Simulation summary

- AgLi5O4 (space group C2/m): GGA-PBEsol calculated lowest direct bandgap 1.434 eV